Computed values

formula, space group, system, theory, remark, result, experimental value
Sc4In3N7, R3, "Lu substituting for Sc (site 1 of 2), 12.5% Lu", DD-RSH-CAM+SOC, -, computed widest gap near the Fermi level 3.292 eV; computed gap between filled and empty levels 3.292 eV, -
rhombohedral calcium metagermanate, R-3, "neutral vacancy on the calcium sublattice, 40-atom cell", PBE0, -, computed widest gap near the Fermi level 4.402 eV; computed gap between filled and empty levels 0.843 eV; net spin moment of the cell 2 μB; largest spin moment on one atom 0.445 μB, -
BiAlF6, R-3, "neutral Al vacancy, 32-atom cell", r2SCAN, -, computed widest gap near the Fermi level 4.546 eV; computed gap between filled and empty levels 0.645 eV, -
Zn4S3Se, Pmc21, "B substituting for Zn (site 2 of 4), 1 in 16", HSE06, -, computed widest gap near the Fermi level 2.042 eV; computed gap between filled and empty levels 0.000 eV, -
orthorhombic bismuth phosphate, Cmcm, -, r2SCAN, -, computed widest gap near the Fermi level 4.369 eV; computed gap between filled and empty levels 4.369 eV, BiPO4 (phase not stated): band gap 3.7 eV
monoclinic HAlSO5, C2/c, "gallium substitutional on aluminum, 1 in 4", PBEsol, -, computed widest gap near the Fermi level 5.082 eV; computed gap between filled and empty levels 5.082 eV, -
chalcopyrite CuGaSe2, I-42d, "Tl substituting for Ga, 6.25% Tl", HSE06, -, computed widest gap near the Fermi level 1.230 eV; computed gap between filled and empty levels 1.230 eV, undoped CuGaSe2 (I-42d): band gap 1.68 eV (bulk)
monoclinic BeAs2, P2_1/c, "neutral vacancy on the arsenic sublattice (site 3 of 4), 48-atom cell", HSE06, -, computed widest gap near the Fermi level 0.594 eV; computed gap between filled and empty levels 0.594 eV; net spin moment of the cell 1 μB; largest spin moment on one atom 0.265 μB, -
monoclinic Sc4HfTiO10, Cm, -, LDA, -, computed widest gap near the Fermi level 3.265 eV; computed gap between filled and empty levels 3.265 eV, -
AlZrTaO6, P42nm, "neutral O vacancy (site 3 of 3), 36-atom cell", GAM, -, computed widest gap near the Fermi level 2.038 eV; computed gap between filled and empty levels 0.507 eV, -
In3Al5N8, Cm, -, r2SCANh, -, computed widest gap near the Fermi level 2.780 eV; computed gap between filled and empty levels 2.780 eV, -
monoclinic Ga4P3As, Cc, -, HSE06, -, computed widest gap near the Fermi level 1.959 eV; computed gap between filled and empty levels 1.959 eV, "GaP0.75As0.25 (alloy, F-43m): band gap 2.12 eV (300 K, indirect, single-crystal epitaxial film, optical measurement)"
trigonal Na2MoF6, P-31m, "neutral native fluorine interstitial, 27-atom cell", HSE06, doubtful, computed widest gap near the Fermi level 2.468 eV; computed gap between filled and empty levels 1.228 eV; net spin moment of the cell 3 μB; largest spin moment on one atom 1.734 μB, -
rock-salt magnesium selenide, -, "chromium substitutional on magnesium, 1 in 16", HSEsol, "doubtful: the run may have ended in a false, metastable or unconverged electronic or spin state", computed widest gap near the Fermi level 1.226 eV; computed gap between filled and empty levels 0.480 eV, "undoped MgSe (zincblende, F-43m): band gap 4.0 eV"
cubic Cs2KInCl6, Fm-3m, "cadmium substitutional on indium, 1 in 4", HSE06, -, computed widest gap near the Fermi level 4.647 eV; computed gap between filled and empty levels 0.000 eV; net spin moment of the cell 1 μB; largest spin moment on one atom 0.138 μB, -
monoclinic Na2AcYSe4, P2/m, -, TASK, -, computed widest gap near the Fermi level 3.369 eV; computed gap between filled and empty levels 3.369 eV, -